First-principles data

[PET-MAD, harmonic, on a structure that the potential relaxed and DFT didn't] TaLiH4 (space group P4/mmm, #123), element: H: minimum optical mode frequency at Γ from a machine-learning force field (MLFF, imaginary modes negative) = 245 cm-1, highest Γ-point phonon frequency without LO-TO splitting (machine-learning potential) = 1625 cm-1, lowest cell-doubling zone-boundary phonon frequency (MLIP, imaginary modes shown as negative) = 45 cm-1, MLIP minimum phonon frequency ω_min (negative if imaginary, otherwise 0) = 0 cm-1, highest phonon frequency from a machine-learned interatomic potential = 1680 cm-1, ⟨ωph⟩ (ML potential) = 893 cm-1
[DFT-PBEsol] HfWC2 (space group P63/mmc): volume per atom = 11 Å^3/atom
[DFT-r2SCAN] KPO3 (space group Pnma): density = 2.43 g/cm^3, energy above the lowest-energy combination of other phases = 13 meV per atom, E_coh = 4.99 eV per atom; vs measured: KPO3 (phase not stated): density = 2.392 g/cm³
[r²SCAN, averaged at 300 K] double perovskite ZnSr2TeO6 (space group I4/m, #87): ⟨mh*⟩ = 2.19 m_0
[r²SCAN+rVV10] Zr2MnLi2Br12 (space group P-31m, #162): density = 4.20 g/cm^3, energy above the lowest-energy combination of other phases = 37 meV per atom, E_coh = 3.67 eV per atom
[r²SCAN+rVV10] ZnNa2NCl (space group P4/mmm, #123): density = 3.11 g/cm^3, E_coh = 2.87 eV per atom
[r²SCAN with independent particles and HSE06's gap, at 589 nm] KSbB2O6 (space group R-3, #148), gap: HSE06, wavelength: 589, thickness: 500: real part of the refractive index at 589 nm (provided the direct gap exceeds the photon energy) = 1.67, refractive-index anisotropy Δn at 589 nm (when below the direct energy gap) = 0.089
[r²SCAN with independent particles and G0W0's gap] RbB5C (space group Pm, #6), gap: G0W0, wavelength: 1550, thickness: 500: spread of the absorption onset energy E_onset between polarisations = 0.82 eV, absorption coefficient at 1550 nm = 0.00 per μm, photovoltaic efficiency limit for an absorber thickness of 500 nm = 4.0 %, ε∞ (IPA) = 5.78
[DFT-r2SCAN] cubic CsPbF3 (space group Pm-3m): formation energy = -2.7 eV per atom
[DFT-r2SCAN] ZnGa2O4 (space group Imma): density = 6.22 g/cm^3, energy above the lowest-energy combination of other phases = 57 meV per atom, E_coh = 4.60 eV per atom; vs measured: ZnGa2O4 (spinel, Fd-3m): density = 6.17 g/cm³ (single crystal)
[r²SCAN+rVV10] Ga4Ni3Na8 (space group P-3m1, #164): formation energy = -0.2 eV per atom
[r²SCAN+rVV10] AgBiSn3Te5 (space group R3m): volume per atom = 31 Å^3/atom